Simulation summary

r2SCAN+rVV10 gives the Mn1 Na6 Te4 (11-20) surface [P6_3mc] (terminated by Na (out of NaTe), with Te (out of NaTe) and Na beneath) a direction-averaged surface stress (tensile positive) of 0.0 N/m.
r²SCAN gives Al1 Ca2 Fe1 O3 P1 [P4/nmm] a net magnetization of 0.00 μ_B/atom.
r2SCAN+rVV10 predicts that the (001) surface of La5AuSe4 [Immm] (ending in half a plane of LaAu over LaSe) has a surface formation energy of 1.20 J/m^2.
r²SCAN gives the Ba3 Hf1 O9 Sn2 (10-10) surface [P-3m1] (terminated by half a plane of O, with BaSnO, 2 O and BaHfO beneath, from the bulk band edges) a CBM depth below vacuum of 3.03 eV.
r2SCAN with HSE06 band edges gives the F_i defect in Ca1 F5 In1 [C2/c] (under the most favorable growth conditions for the defect) a formation energy in the +1 charge state with the Fermi level at the valence band maximum of 0.49 eV, a formation energy in the 0 charge state with the Fermi level at the valence band maximum of 1.55 eV and a formation energy in the -1 charge state with the Fermi level at the valence band maximum of 3.45 eV.
HSE gives interstitial Te in Sc6TeO12 [R-3] a (+6/+4) level relative to the valence band maximum of 2.05 eV, a (+6/+4) level's depth below the conduction band minimum of 3.35 eV, a (+4/+2) level relative to the valence band maximum of 2.52 eV and a (+4/+2) level's depth below the conduction band minimum of 2.89 eV.
r2SCAN+rVV10 with HSE06 band edges predicts that the Cl_Se defect in Hg2 P2 Se6 [C2/c] (Wyckoff site 8f, x = 0.21, y = 0.11, z = 0.16, optimal growth conditions for forming this defect) has a defect formation energy E^f for a mid-gap Fermi level of 0.58 eV.
r2SCAN+rVV10 with HSE06 band edges predicts that the F_Te defect in Cd1 Te2 Zn1 [Cm] (at (0.68, 0, 0.53) on Wyckoff site 2a, growth optimized to form this defect) has a formation energy in the +1 charge state with the Fermi level at the valence band maximum of 0.65 eV, a formation energy in the 0 charge state with the Fermi level at the valence band maximum of 1.98 eV and a formation energy in the -1 charge state with the Fermi level at the valence band maximum of 2.52 eV.
r²SCAN predicts that the (100) surface of BaLu2O4 [Fd-3m] (ending in half a plane of Ba over 2 O) has an average surface energy of 1.01 J/m^2, an E_SS − E_V (filled surface states) of 0.48 eV, a bulk CBM minus lowest unoccupied surface-state energy of 0.31 eV and a directionally averaged mean tensile surface stress f of 0.3 N/m.
r²SCAN predicts that a statistically disordered mixed crystal of Mn0.5Sc0.5Se [Fm-3m] has a formation energy per atom of -1.33 eV per atom.
r2SCAN+rVV10 predicts that the Br5 K1 Sn2 (102) surface [I4/mcm] (Sn-terminated, with Br beneath) has a direction-averaged surface stress (tensile positive) of 0.1 N/m.
HSE predicts that B on C's site next to interstitial H in 4H-SiC [P63mc] has a binding energy for p-type limit, E_F = E_v (positive = bound) of 0.98 eV, a binding energy for E_F = E_v + E_g/2 (positive = bound) of 1.67 eV, a binding energy for n-type limit, E_F = E_c (positive = bound) of -0.53 eV and a binding energy for neutral defects (positive = bound) of 3.41 eV.
r2SCAN+rVV10 predicts that the Cd1 Po1 (111) surface [F-43m] (Po-terminated, with Cd beneath and, on the other side, Cd-terminated, with Po beneath) has an average surface energy of 0.66 J/m^2 and a directionally averaged mean tensile surface stress f of -0.3 N/m.
r2SCAN+rVV10 with HSE06 band edges predicts that Se on Zn's site in Cd2ZnSe3 [Imm2] (remark: further charges may be stable) has a 0–0 transition energy for electron capture starting from charge state +1 of 1.21 eV, a Franck–Condon relaxation energy on electron trapping by the +1 charge state of 0.57 eV, an avg. phonon energy (e⁻ capture at q = +1) of 19 meV, a Huang–Rhys factor (lower bound) for electron capture in the +1 charge state of 30.0, a classical NMP barrier (e⁻ capture, initial charge state +1) of 0.18 eV and a PL peak position for radiative electron capture by the +1 charge state of 0.64 eV.
HSE predicts that the V_N defect in cubic BN (remark: v_N can rearrange into a lower defect; shallow levels aren't counted) has an upper limit of the stable charge-state range of 3 e and a lower limit of the stable charge-state range of -1 e.
r2SCAN with HSE06 band edges predicts that the Ge_Al defect in Al1 Cu1 Ge1 S4 [I-4] (under the most favorable growth conditions for the defect) has a defect formation energy E^f for a mid-gap Fermi level of 0.51 eV.
HSE gives interstitial Cu in alpha-GeTe [R3m] a (+1/0) level relative to the valence band maximum of 0.73 eV and a (+1/0) level's depth below the conduction band minimum of 0.00 eV.
r²SCAN predicts that the Ca4 Ga1 Nb1 O8 (001) surface [P2_1/c] (O-terminated, with O and CaO beneath) has a surface formation energy of 1.00 J/m^2.
r²SCAN predicts that a single tantalum impurity atom in Cr1 Nb4 S8 [P6_3/mmc] (remark: it replaces Nb; with a chemical potential of -3.39 eV for the replaced atom) has a solution energy relative to the elemental solute of -3.29 eV.
r²SCAN gives the D03 TaW3 (100) surface (terminated by half a plane of TaW, with 2 W beneath) a surface formation energy of 4.18 J/m^2.
r2SCAN+U predicts that the Ni1 O5 Ti2 (001) surface [Cmcm] (O-terminated, with TiO beneath, from the bulk band edges) has a CBM depth below vacuum of 3.84 eV.
HSE gives B on Be's site next to B on Be's site in wurtzite BeO [P63mc] a binding energy for p-type limit, E_F = E_v (positive = bound) of -0.80 eV, a binding energy for E_F = E_v + E_g/2 (positive = bound) of -0.80 eV and a binding energy for neutral defects (positive = bound) of 3.27 eV.
HSE gives the Al3 Ga1 N4 (100) surface [Pmn2_1] (Al2N2-terminated, with GaAlN2 beneath, from the bulk band edges) a valence band maximum below the vacuum level of 6.66 eV.
r2SCAN+rVV10 with HSE06 band edges predicts that the Re_Mo defect in 3R-MoTe2 (under the most favorable growth conditions for the defect) has a defect formation energy E^f for a mid-gap Fermi level of 0.79 eV.
HSE gives the Br1 Nd3 S8 Si2 (110) surface [C2/c] (terminated by half a plane of Br, with Nd beneath, from the bulk band edges) (remark: 4f levels left out) a valence band maximum below the vacuum level of 6.92 eV.
r2SCAN+rVV10 with HSE06 band edges gives the Sc_Mg defect in Al2 Mg2 Se5 [P-3m1] (under the most favorable growth conditions for the defect) a formation energy in the +1 charge state with the Fermi level at the valence band maximum of -1.60 eV.
r²SCAN predicts that a neutral Zn vacancy in Rh2Zn11 [I-43m] (site 8c at 0.39 0.39 0.39, Zn-rich) has a formation energy before relaxation of 1.34 eV and a change in net magnetic moment of 0.0 μ_B.
r2SCAN with HSE06 band edges gives the H_i defect in benitoite-type KMgP3O9 (under the most favorable growth conditions for the defect) a defect formation energy E^f for a mid-gap Fermi level of 1.80 eV.
r2SCAN with HSE06 band edges predicts that Mg vacancy in MgGeN2 [I-42d] (remark: further charges may be stable) has a (-1/-2) level relative to the valence band maximum of 2.10 eV and a (-1/-2) level's depth below the conduction band minimum of 1.86 eV.
r²SCAN gives a dilute Sn solute in MnAl6 [Cmcm] (remark: it replaces Al) a solution enthalpy at the solid solubility limit of 0.89 eV and a change in volume on solute incorporation of 7.2 Å³ per solute atom.
r2SCAN with HSE06 band edges gives the V_Ba defect in Ba2 Cd2 Cu2 S5 [C2/m] (remark: further charges may be stable) a (-1/-2) level relative to the valence band maximum of 0.67 eV and a (-1/-2) level's depth below the conduction band minimum of 1.52 eV.
r²SCAN predicts that the Ni3 S8 Ta2 (010) surface [Pbam] (S-terminated, with Ni and S beneath) has a surface formation energy of 0.28 J/m^2.